Calculations on a rhenium-for-tin substitution in alpha-PbO2-type SnO2 in Pbcn (1 out of 8) with DFT-PBEsol yield an energy of substitution of 1.84 eV.

With DFT (LDA), we obtain for the (100) surface of MgPt2In in I4/mmm (10.4 Å slab) a D(E) averaged from about 0.2 eV below to about 0.2 eV above EF of 0.411 states/eV per atom.

With DFT-PBEsol, we obtain for the (110) surface of ScHfIr2 in P4/mmm (8.8 Å film) a surface energy σ of 1.98 J/m2.

With PET-OMAD-S (machine-learned potential), we obtain for Ti4Nb2CN5 in C2/m a lowest q = 0 optical phonon frequency ν_opt (minus sign if imaginary) of 153.3 cm-1.